Simulation summary

Formula & Symmetry & Theory & Largest spin moment on one atom [μB] \\
\hline
AgCoBa$_2$N$_2$ & Pmmm & hybrid DFT (HSE06) & 1.790 \\